DFT results

We ran r2SCAN on Y2InGa2N5 (I4mm) and found that its calculated density is 6.678 g/cm^3, its avg. NN distance r_NN is 2.092 Å, its cell length a is 3.363 Å, its lattice parameter c is 22.07 Å and its average distance from the Y site to its 6 nearest neighbors is 2.383 Å.
When Cs3RhCl6 (R-3) is calculated with HSE06, the calculated density is 3.427 g/cm^3, the avg. NN distance r_NN is 2.692 Å, the cell length a is 8.058 Å, the lattice parameter c is 18.46 Å and the average Cl-site bond length (first coordination sphere) is 2.349 Å.
We ran HSE06+D3 on C6H8B2Te4 (P-1) and found that its calculated density is 2.882 g/cm^3, its avg. NN distance r_NN is 1.394 Å, its cell length a is 4.739 Å, its unit cell dimension b is 7.026 Å, its lattice parameter c is 11.05 Å and its average Te-site bond length (first coordination sphere) is 1.664 Å.
When C18H8N4S2 (C2/m) (1 GPa) is calculated with r²SCAN+D3(BJ), the calculated density is 1.800 g/cm^3, the avg. NN distance r_NN is 1.243 Å and the average S-site bond length (first coordination sphere) is 1.662 Å.
We ran r2SCAN on W2Ru7Co (P3m1) and found that its calculated density is 13.67 g/cm^3, its avg. NN distance r_NN is 2.633 Å, its cell length a is 2.721 Å, its lattice parameter c is 21.49 Å and its average distance from the W site to its 12 nearest neighbors is 2.716 Å.
We ran r²SCAN+rVV10 on HfNbSe4 (P-3m1) and found that its calculated density is 6.874 g/cm^3, its avg. NN distance r_NN is 2.635 Å, its cell length a is 3.632 Å, its lattice parameter c is 24.83 Å and its average distance from the Nb site to its 6 nearest neighbors is 2.628 Å.
When Cu2CdSnS4 (C2) is calculated with rev-vdW-DF2, the calculated density is 5.600 g/cm^3, the avg. NN distance r_NN is 2.478 Å, the cell length a is 10.26 Å, the unit cell dimension b is 7.504 Å, the lattice parameter c is 7.497 Å and the angle β between the conventional lattice vectors a and c is 90.03 deg. When Cu2CdSnS4 (tetragonal, I-42m) is measured, the density is 4.75 g/cm³.
We ran PBEsol on Pb2Hg2S3Se (R3m) and found that its calculated density is 8.744 g/cm^3, its avg. NN distance r_NN is 2.818 Å, its cell length a is 4.082 Å, its lattice parameter c is 39.11 Å and its average distance from the Hg site to its 6 nearest neighbors is 2.791 Å.
When ordered Ta0.5Nb0.5Pt2 (P-3m1) is calculated with r2SCAN, the calculated density is 17.72 g/cm^3, the avg. NN distance r_NN is 2.710 Å, the cell length a is 5.200 Å, the lattice parameter c is 8.437 Å and the average distance from the Pt site to its 6 nearest neighbors is 2.602 Å.
When rock-salt InP (Fm-3m) (-1.5% (001) biaxial strain) is calculated with r2SCAN, the calculated density is 5.959 g/cm^3, the avg. NN distance r_NN is 2.707 Å, the shortest center-to-vertex distance in the P coordination polyhedron is 2.707 Å, the longest P–neighbour distance in the first coordination sphere is 2.772 Å and the out-of-plane strain normal to (001) is 0.872 %. When unstrained InP (cubic -43m, F-43m) is measured, the density is 4787 kg/m³.
We ran r²SCAN+D3(BJ) on Ti3S4Te2 (P-3m1) and found that its calculated density is 4.493 g/cm^3, its avg. NN distance r_NN is 2.493 Å, its cell length a is 3.510 Å, its lattice parameter c is 18.26 Å and its average Ti-site bond length (first coordination sphere) is 2.416 Å.
When Cu2CrSe4 (Ama2) is calculated with rev-vdW-DF2, the calculated density is 5.507 g/cm^3, the avg. NN distance r_NN is 2.322 Å, the cell length a is 7.405 Å, the unit cell dimension b is 7.588 Å and the lattice parameter c is 10.62 Å.